Calculated properties

Formula  Space group  Theory  Result
KNpSnBr6  P-31c  r2SCAN+U  normalized first moment of the occupied Sn 5s projected density of states about the VBM -5.10 eV; number of electrons in occupied 5p states per Sn atom 1.4; number of electrons in occupied 4p states per Br atom 5.4; normalized first moment of the occupied Br 4p projected density of states about the VBM -2.46 eV
As₂Ba₃S₈  R3̄m  r2SCAN+rVV10  normalized first moment of the occupied S 3p projected density of states about the VBM -1.90 eV
Al₂Ba₃Sb₄  Pnma  r2SCAN+rVV10  normalized first moment of the occupied Sb 5p projected density of states about the VBM -1.86 eV
Cl₆CoIrTl  C2  r2SCAN+U+rVV10  normalized first moment of the occupied Ir 5d projected density of states about the VBM -2.23 eV; number of electrons in occupied 3p states per Cl atom 5.4; normalized first moment of the occupied Cl 3p projected density of states about the VBM -3.34 eV
CsPbBiTe3  P21/m  r2SCAN+rVV10  normalized first moment of the occupied Bi 6s projected density of states about the VBM -10.62 eV; number of electrons in occupied 6p states per Bi atom 2.5; number of electrons in occupied 5s states per Te atom 1.8; normalized first moment of the occupied Te 5s projected density of states about the VBM -10.49 eV; number of electrons in occupied 5p states per Te atom 4.5; normalized first moment of the occupied Te 5p projected density of states about the VBM -1.89 eV
AsCuS₂  Pnma  r2SCAN+rVV10  normalized first moment of the occupied S 3p projected density of states about the VBM -4.20 eV
As₂LaLi₂Na  P3̄m1  r2SCAN  normalized first moment of the occupied As 4p projected density of states about the VBM -1.69 eV
CeCs₂Na₂S₄  C2/m  r2SCAN+rVV10  normalized first moment of the occupied S 3p projected density of states about the VBM -0.98 eV
K3Hg2PaSe6  C2/m  r2SCAN+rVV10  normalized first moment of the occupied Pa 5f projected density of states about the VBM -0.87 eV; number of electrons in occupied 4p states per Se atom 4.8; normalized first moment of the occupied Se 4p projected density of states about the VBM -1.54 eV
Ba2CaAl2Sb4  C2/m  r2SCAN+rVV10  normalized first moment of the occupied Sb 5p projected density of states about the VBM -2.24 eV
KTl2AsI6  R3  r2SCAN+rVV10  normalized first moment of the occupied As 4s projected density of states about the VBM -10.01 eV; number of electrons in occupied 4p states per As atom 2.6; number of electrons in occupied 5p states per I atom 5.3; normalized first moment of the occupied I 5p projected density of states about the VBM -1.33 eV
BiRb₂ScTe₄  P2/m  r2SCAN+rVV10  normalized first moment of the occupied Sc 3d projected density of states about the VBM -1.58 eV; number of electrons in occupied 5s states per Te atom 1.8; normalized first moment of the occupied Te 5s projected density of states about the VBM -10.04 eV; number of electrons in occupied 5p states per Te atom 4.8; normalized first moment of the occupied Te 5p projected density of states about the VBM -1.55 eV
GeHgS₄Sr  Ama2  r2SCAN+rVV10  normalized first moment of the occupied S 3p projected density of states about the VBM -2.25 eV
Bi₄HgS₇  Cm  r2SCAN+rVV10  normalized first moment of the occupied S 3p projected density of states about the VBM -2.39 eV
CuRbTe₃U  Cmcm  r2SCAN+rVV10  normalized first moment of the occupied U 5f projected density of states about the VBM -0.51 eV; number of electrons in occupied 5s states per Te atom 1.7; normalized first moment of the occupied Te 5s projected density of states about the VBM -10.61 eV; number of electrons in occupied 5p states per Te atom 4.6; normalized first moment of the occupied Te 5p projected density of states about the VBM -2.20 eV
YAgTe2  P3m1  r2SCAN+rVV10  normalized first moment of the occupied Te 5p projected density of states about the VBM -2.46 eV
K₂Se₄SiZn  Fddd  r2SCAN+rVV10  normalized first moment of the occupied Se 4p projected density of states about the VBM -1.85 eV
Ag₂Cr₃S₈Ta  P2/m  r2SCAN  normalized first moment of the occupied S 3p projected density of states about the VBM -3.22 eV
MnSe₅Th₂  C2/c  r2SCAN+rVV10  normalized first moment of the occupied Se 4p projected density of states about the VBM -2.80 eV
GeLuTe₃Tl  P2₁/m  r2SCAN+rVV10  normalized first moment of the occupied Te 5p projected density of states about the VBM -2.29 eV
I₄NaRbTl₂  P2/m  r2SCAN+rVV10  normalized first moment of the occupied I 5p projected density of states about the VBM -1.41 eV
AlSc₃Te₆  Cmc2₁  r2SCAN+rVV10  normalized first moment of the occupied Te 5p projected density of states about the VBM -2.53 eV
CsHg₂I₆U  R3̄  r2SCAN+U  normalized first moment of the occupied U 5f projected density of states about the VBM -1.04 eV; number of electrons in occupied 5p states per I atom 5.2; normalized first moment of the occupied I 5p projected density of states about the VBM -1.33 eV
NpSc₃Se₈Tl₃  R3̄m  r2SCAN+rVV10  normalized first moment of the occupied Np 5f projected density of states about the VBM -1.23 eV; number of electrons in occupied 4p states per Se atom 4.6; normalized first moment of the occupied Se 4p projected density of states about the VBM -2.62 eV
Ag₂Ga₂S₃Se  C2  r2SCAN  normalized first moment of the occupied Se 4p projected density of states about the VBM -2.68 eV; number of electrons in occupied 3p states per S atom 4.7; normalized first moment of the occupied S 3p projected density of states about the VBM -3.19 eV
Bi₂Cl₉Cs₃  P3̄m1  r2SCAN+rVV10  normalized first moment of the occupied Cl 3p projected density of states about the VBM -1.95 eV
LaRb₃Sb₂Te₆  C2/m  r2SCAN+rVV10  normalized first moment of the occupied Sb 5s projected density of states about the VBM -8.13 eV; number of electrons in occupied 5p states per Sb atom 2.6; number of electrons in occupied 5s states per Te atom 1.8; normalized first moment of the occupied Te 5s projected density of states about the VBM -10.10 eV; number of electrons in occupied 5p states per Te atom 4.7; normalized first moment of the occupied Te 5p projected density of states about the VBM -1.48 eV
Br₂GeIRb  P2₁/m  r2SCAN+rVV10  normalized first moment of the occupied I 5p projected density of states about the VBM -1.09 eV; number of electrons in occupied 4p states per Br atom 5.4; normalized first moment of the occupied Br 4p projected density of states about the VBM -1.85 eV
Cl₅Cs₂IPb₂  Amm2  r2SCAN+rVV10  normalized first moment of the occupied I 5p projected density of states about the VBM -1.74 eV; number of electrons in occupied 3p states per Cl atom 5.6; normalized first moment of the occupied Cl 3p projected density of states about the VBM -2.71 eV
Cs₃Np₂RbSe₆  C2/m  r2SCAN+rVV10  normalized first moment of the occupied Np 5f projected density of states about the VBM -0.88 eV; number of electrons in occupied 4p states per Se atom 4.8; normalized first moment of the occupied Se 4p projected density of states about the VBM -1.53 eV
Ag3BiSe3  R-3  r2SCAN+rVV10  normalized first moment of the occupied Se 4p projected density of states about the VBM -2.66 eV
Cl₆GeTl₂Zn  R3̄  r2SCAN+rVV10  normalized first moment of the occupied Ge 4s projected density of states about the VBM -5.87 eV; number of electrons in occupied 4p states per Ge atom 1.5; number of electrons in occupied 3p states per Cl atom 5.5; normalized first moment of the occupied Cl 3p projected density of states about the VBM -2.72 eV